DFT results

formula, case, theory, remark, O 1s BE shift (initial state only) vs. mean O BE of the defect-free film [eV], "ΔE_B(O 1s, initial state) with respect to the same site in the defect-free cell [eV]"
amorphous Ga2O3, "O atom (bonded to 3 Ga; 3.50 Å from the defect) at interstitial H (charge -1; as a hydroxyl; nearest metals Ga at 2.4 Å, Ga at 2.5 Å, Ga at 2.7 Å, Ga at 2.9 Å and Ga at 3.2 Å)", DFT-r2SCAN, "not checked against measurements; a learned potential made the glass; metals trap two of the electrons; includes a lasting rearrangement of the glass; without the cell's charged background, about 0.2 eV higher per unit of positive charge; with the core hole its sign may differ", 0.28, -0.09
amorphous indium zinc oxide with an atomic In:Zn ratio of 1:2, "O atom (bonded to 1 In and 3 Zn; 3.56 Å from the defect) at an O vacancy holding one H (charge +1; as H on metal; the missing O was bonded to 4 Zn; nearest metals Zn at 1.9 Å, Zn at 1.9 Å, Zn at 2.0 Å, Zn at 2.5 Å and Zn at 3.5 Å)", DFT-r2SCAN, "not checked against measurements; a learned potential made the glass; without the cell's charged background, about 0.2 eV higher per unit of positive charge; with the core hole its sign may differ", 0.16, -0.06
amorphous In-Ga-Zn-O (In:Ga:Zn = 1:4:1), "O atom (bonded to 3 Ga; 2.95 Å from the defect) at an O vacancy holding one H (charge -1; as H on metal; the missing O was bonded to 1 In, 1 Ga and 1 Zn; nearest metals Zn at 2.2 Å, Ga at 2.2 Å, In at 2.5 Å, Ga at 2.8 Å and Zn at 3.1 Å)", DFT-r2SCAN, "not checked against measurements; a learned potential made the glass; it may ionize in a larger cell; metals trap two of the electrons, and in HSE06 such forms are almost never as stable as charge +1; without the cell's charged background, about 0.2 eV higher per unit of positive charge; with the core hole its sign may differ", 0.05, 0.17
amorphous gallium zinc oxide with an atomic Ga:Zn ratio of 5:1, "O atom (bonded to 3 Ga; 3.88 Å from the defect) at an O vacancy (charge +2; the missing O was bonded to 3 Ga; nearest metals Ga at 2.3 Å, Ga at 2.3 Å, Ga at 2.9 Å, Ga at 3.0 Å and Zn at 3.3 Å)", DFT-r2SCAN, "not checked against measurements; a learned potential made the glass; includes a lasting rearrangement of the glass; without the cell's charged background, about 0.2 eV higher per unit of positive charge; with the core hole its sign may differ", 0.25, 0.08